TiSi2 in Cmcm, Sb on Ti's site by DFT-r2SCAN => partial charge on antimony from Bader analysis 0.27 e, magnetic moment on the Sb atom 0 Bohr magnetons, Ω_rel 19.7 Å3, d_min(Sb-Si) 2.64 angstrom